Q: What does CHGNet 0.3.0 (machine-learned potential) give for the (001) surface of AlTaO4 (P2/c) (9.8 Å film)?
A: The surface energy σ is 1.1 J/m^2.

Q: What does PET-OMat-S (machine-learned potential) give for the (11-20) surface plane of hexagonal WSiC2 (P63mc) (6.2 Å thick layer)?
A: The surface energy σ is 1.9 J/m^2.

When SiO2 (phase not stated) is measured, the mean surface energy is 0.287 J/m² (surface free energy in vacuo).
Q: What does PW91 give for the (001) surface plane of alpha-cristobalite silicon dioxide (5.3 Å thick layer) (remark: doubtful: it includes the strain energy of another functional's geometry)?
A: The surface energy σ is 2.0 J/m^2.

Task: estimate the PBEsol result for the (110) surface plane of tetragonal Au2Ti (I4/mmm) (9.7 Å thick layer).
Answer: surface energy σ 1.4 J/m^2

Task: estimate the PBE+D3 result for the (010) surface plane of monoclinic ZnCd3O4 (C2/m) (4.9 Å thick layer).
Answer: surface energy σ 1.3 J/m^2

Task: estimate the r²SCAN result for the (11-20) surface plane of hexagonal MoCrCN (P-6m2) (6.9 Å thick layer) (remark: doubtful).
Answer: surface energy σ 3.0 J/m^2

Q: What does PET-OMat-S+D3(BJ) (machine-learned potential) give for the (100) surface plane of byströmite (magnesium antimonate) (4.7 Å thick layer)?
A: The surface energy σ is 1.5 J/m^2.

In experiments on Ti (P63/mmc), the mean surface energy is 1.7 J/m².
Q: What does PBEsol give for the (10-10) surface plane of hcp titanium (12.7 Å thick layer) (remark: doubtful: it includes the strain energy of another functional's geometry)?
A: The surface energy σ is 2.2 J/m^2.

Q: What does PET-OMAD-S (machine-learned potential) give for the (010) surface plane of monoclinic AlScN2 (C2/m) (4.5 Å thick layer)?
A: The surface energy σ is 3.1 J/m^2.

Task: estimate the LDA result for the (10-10) surface plane of trigonal Zr3CN2 (P-3m1) (11.3 Å thick layer) (remark: doubtful: it includes the strain energy of another functional's geometry).
Answer: surface energy σ 3.3 J/m^2

Q: What does RPBE give for the (001) surface of ZrSi2 (Fddd) (8.9 Å film) (remark: doubtful: it includes the strain energy of another functional's geometry)?
A: The surface energy σ is 1.5 J/m^2.

Q: What does r2SCAN+D3(BJ) give for the (110) surface plane of cubic boron monophosphide (11.2 Å thick layer) (remark: doubtful: it includes the strain energy of another functional's geometry)?
A: The surface energy σ is 2.4 J/m^2.

Task: estimate the CHGNet 0.3.0 (machine-learned potential) result for the (100) surface plane of β-gallia (C2/m) (11.9 Å thick layer).
Answer: surface energy σ 0.3 J/m^2

Task: estimate the MACE-MPA-0 (machine-learned potential) result for the (010) surface of Ta2NbCN2 (Amm2) (9.2 Å film).
Answer: surface energy σ 2.5 J/m^2

Task: estimate the PBEsol result for the (100) surface plane of monoclinic NiRuSi2 (P21) (4.6 Å thick layer).
Answer: surface energy σ 2.7 J/m^2

Q: What does SCAN give for the (11-20) surface plane of rhombohedral ZrSiC2 (R3m) (9.9 Å thick layer) (remark: doubtful: it includes the strain energy of another functional's geometry)?
A: The surface energy σ is 1.3 J/m^2.